Calculated properties

DFT-r2SCAN run on CoCr2Se4 in C2/m, (110) surface, 3.4 Å film finished: magnetic moment = 1.00 μB per atom
DFT (LDA) run on MgCu2-type LaAl2, indium substituting for aluminum, 1 out of 16 finished: density of states within about 0.4 eV of the Fermi level = 0.640 states/eV per atom
r2SCAN+D3(BJ) run on Cd3Hg2S4Te in Imm2 (remark: doubtful) finished: hole mass (harmonic mean over directions) = 0.167 m_e
DFT-PBEsol run on Tl2MnBr6 in Fm-3m finished: electron effective mass = 0.41 electron masses
DFT-PBEsol run on V3Mo(001) in Cmcm, slab thickness = 8.6 Å finished: density of states within about 0.2 eV of the Fermi level = 1.175 states/eV per atom
DFT-r2SCAN run on Mg4LaZn8 in C2/m, Cd substituting for Mg, 1 in 8 finished: lattice constant a = 10.71 Å, lattice constant b = 9.336 Å, lattice constant c = 5.216 Å, mean distance from the doped site to its 14 nearest neighbours = 3.039 Å, change in volume per atom = -0.053 %
DFT-r2SCAN run on Rb4Au2O in P-1, strontium substituting for rubidium (16-fold site), 1 out of 20 finished: calculated widest gap near the Fermi level = 0.708 eV, calculated gap between filled and empty levels = 0.000 eV
DFT-r2SCAN run on Sr2CN2F2(11-20) in P-3m1, slab thickness = 8.0 Å finished: ionization energy = 4.19 eV
DFT-PBEsol run on CaPdCd in Pnma finished: volume = 21.7 Å³ per atom
TASK run on PdS(101) in P42/mmc, slab thickness = 9.1 Å finished: electron affinity = 4.94 eV
DFT-PBEsol run on ordered Sn0.25Si0.25Ge0.5 in P3m1, bismuth substituting for tin (next to 4 Ge), with 12.5% bismuth finished: lattice constant a = 4.125 Å, lattice constant c = 13.58 Å, mean distance from the doped site to its 4 nearest neighbours = 2.720 Å, change in volume per atom = 0.954 %
r2SCAN+SOC run on SrCa3Zn2 in P4mm, neutral Ca vacancy (13-fold site), 24-atom cell finished: density of states within about 0.4 eV of the Fermi level = 0.840 states/eV per atom
DFT-PBEsol run on GdVO4 in I41/amd, Lu substituting for Gd, 1 in 6 finished: lattice constant a = 7.158 Å, lattice constant c = 6.272 Å, mean distance from the doped site to its 8 nearest neighbours = 2.340 Å, change in volume per atom = -1.121 %
DFT-PBEsol run on Hf2TiC2(001) in C2/m, slab thickness = 11.7 Å finished: work function = 2.94 eV
DFT-HSE06 run on FeCo5(10-10) in P-62m, slab thickness = 7.4 Å finished: calculated band gap = 0.00 eV
r2SCAN+SOC run on ZrIr2Si(001) in Cmcm, slab thickness = 13.8 Å finished: calculated band gap = 0.00 eV